Computed values

r2SCAN ΔSCF on r2SCAN+rVV10 geometries gives a surface Pt atom (bonded to 9 Pt, and to N of the adsorbate; 0.1 Å above the adsorbate-free surface's top heavy atom; one of 2 alike) beside reacted SiH(NMe2)3 (split into C6H18N3Si (on Pt) and H (on Pt)) on bare Pt(111) (coverage 0.94 per nm²) (remark: its lab check passed, but had no case like this; other products may be lower) a Pt 4f7/2 BE (vs. E_F, one-point calibration to experiment) of 71.32 eV, a Pt 4f7/2 CLS relative to the substrate component of 0.26 eV, an initial-state contribution to the Pt 4f7/2 core-level shift relative to the substrate peak of 0.17 eV and a Pt 4f7/2 XPS shift due to final-state effects, measured from the substrate's own peak of 0.09 eV.